{"formula": "glassy Sn–In–O (24.6 at.% Sn, 10.5 at.% In and 64.9 at.% O)", "xc": "r2SCAN with HSE06's shift", "remark": "a learned potential made the glass", "refractive index (633 nm)": 2.097}